Computed values

Ga₂Al₂P₃As (space group P3m1), (112̄0) face, 5.8 Å film
functional: DFT-LDA
ionization energy: 5.81 eV

ZrTiCu, slab model of the (110) surface, about 9 Å thick, with Li for the outermost Cu
functional: r²SCAN
magnetization M: 0.40 μ_B/atom

WTiSi₂C₄ (space group P3m1), (112̄0) face, 7.9 Å film
functional: r²SCAN
specific surface energy: 2.20 J/m²

Cr3Ge (space group Pm-3n), Pb substituting for Ge, 1 in 8
functional: r²SCAN+rVV10
average DOS within approximately ±0.4 eV of the Fermi level: 0.745 states/eV per atom

Cs₂PtHgBr₆ (space group I4/mmm)
functional: r²SCAN
average volume per atom: 35.3 A^3/atom

Pt₂Ni (space group I4/mmm), (100) face, 5.4 Å film
functional: HSE
magnetization M: 0.61 μ_B/atom

BaMnNiP₂ (space group I4̄m2)
functional: r²SCAN
unit-cell parameter a: 3.771 Å
c: 12.71 Å

ordered W₀.₅Mo₀.₅Te₂ (space group Cmm2), freestanding sheet, 3 layers
functional: MS1
remark: doubtful
electron effective mass m*: 0.38 m_e

LN-type zinc metastannate, copper dopant on a tin site (Cu_Sn), 1 in 8
functional: HSE
remark: doubtful
calculated widest DOS gap near the Fermi level EF: 1.960 eV
experiment: undoped ZnSnO3 (R3c): band gap = 3.4 eV

BaMg₆Sn₂ (space group P4/mmm), neutral barium-site vacancy (V_Ba), 36-atom cell
functional: r²SCAN+SOC
remark: doubtful
average DOS within approximately ±0.4 eV of the Fermi level: 0.342 states/eV per atom

V₄Mo₄Cr (space group I4/mmm)
functional: MACE-MPA-0 (machine-learned potential)
remark: without LO-TO splitting
maximum zone-center phonon frequency (no LO-TO splitting): 304 1/cm

HfTi₂Ge₂ (space group P4/mbm), (101) face, 12.2 Å film
functional: HSE
remark: doubtful: it includes the strain energy of another functional's geometry
specific surface energy: 2.23 J/m²

Cd₆SSe₅ (space group P31m), (101̄0) face, 19.2 Å film
functional: HSE
calculated smallest direct gap: 1.992 eV

In₂Te₅ (diindium pentatelluride) (space group C2/m), freestanding sheet, 1 layer
functional: rVV10
ionization energy: 5.12 eV

MgCd₇SSe₇ (space group P3m1), zinc dopant on a cadmium site (Zn_Cd) (site 6 of 7), 1 in 21
functional: r²SCAN+SOC
remark: doubtful: it includes the strain energy of another functional's geometry
substitution energy E_sub: -0.11 eV

CrRh₃ (space group P6₃/mmc)
functional: r²SCAN-L
calculated bandgap energy: 0.00 eV

NiGaSnSiO₆ (space group R3)
functional: DFT-LDA
remark: doubtful: it includes the strain energy of another functional's geometry
NiGaSi₂O₆–NiGaSn₂O₆ mixing energy (R3 endmembers as reference): 60.15 meV/atom

MgAc2O4 (space group I4/mmm), (100) surface, 5.9 Å film
functional: HSE
EA: 1.71 eV

Co₃Si (space group Pmmn), (100) face, 7.9 Å film
functional: DFT-LDA
remark: doubtful: it includes the strain energy of another functional's geometry
specific surface energy: 2.99 J/m²

WPt₄ (space group I4/m), (110) face, 4.4 Å film
functional: r²SCAN
mean nearest-neighbour (NN) spacing: 2.642 Å
vertical distance between the film's topmost and bottommost nuclei: 3.243 Å
separation of the closest pair of atoms: 2.637 Å

Ga₃AlAs₂Sb₂ (space group P1), neutral gallium-on-arsenic antisite (Ga_As) (next to 1 Al and 3 Ga), 32-atom cell, from the pure elements
functional: r²SCAN
energy of formation: 1.98 eV

RhPt₆Au (space group P4/mmm), neutral platinum-site vacancy (V_Pt) (next to 8 Pt and 4 Rh), 32-atom cell, from the pure elements
functional: r²SCAN
energy of formation: 0.87 eV

Mn5Ga6 (space group Immm)
functional: SevenNet-l3i5 (machine-learned potential)
Voigt–Reuss–Hill shear modulus: 37.78 GPa
Young's modulus (Voigt–Reuss–Hill average): 99.51 GPa
Hill-averaged Poisson ratio: 0.317
polycrystalline longitudinal elastic wave velocity vl: 4.299 km s⁻¹
shear sound speed (polycrystalline): 2.225 km s⁻¹
Debye temperature from elastic wave velocities: 309.9 K

Ge2SbTe4 (space group P-1), Cl substituting for Te (5-fold site), 1 in 20
functional: GGA-PBEsol
average DOS within approximately ±0.4 eV of the Fermi level: 0.342 states/eV per atom

Mg₂Zn₂Se₃Te (space group Cm), antimony dopant on a selenium site (Sb_Se) (next to 1 Mg and 3 Zn), 1 in 12
functional: mBJ
net spin magnetization integrated over the cell: 1 μ_B
largest on-site spin moment: 0.267 μ_B

Mg₃Y₃IrZn₂ (space group P6̄2m)
functional: PET-MAD-S 1.6 (machine-learned potential)
remark: without LO-TO splitting
maximum zone-center phonon frequency (no LO-TO splitting): 286 1/cm

SrCuAs (space group P-6m2), (11-20) surface, 6.2 Å film
functional: r²SCAN
mean nearest-neighbour (NN) spacing: 2.570 Å
vertical distance between the film's topmost and bottommost nuclei: 4.364 Å
separation of the closest pair of atoms: 2.313 Å

Sc₂In₂GaN₅ (space group C2/m)
functional: r²SCAN
average volume per atom: 11.5 A^3/atom

TiCoNiZn (space group I4̄m2), (100) face, 5.8 Å film
functional: r²SCAN+rVV10
calculated bandgap energy: 0.00 eV

Zr₆AuSn₂ (space group P31m), neutral tin self-interstitial (Snᵢ), 27-atom cell, from the pure elements
functional: r²SCAN+D3(BJ)+SOC
remark: doubtful: it includes the strain energy of another functional's geometry
energy of formation: 1.83 eV

CoAg₃Cu₂ (space group P3m1)
functional: GGA-PBEsol
heat of formation: 0.21 eV per atom

MgLa₂Pt₃Zn₄ (space group C222), mercury dopant on a zinc site (Hg_Zn) (site 1 of 3), 1 in 12
functional: r²SCAN+SOC
remark: doubtful: it includes the strain energy of another functional's geometry
substitution energy E_sub: 0.49 eV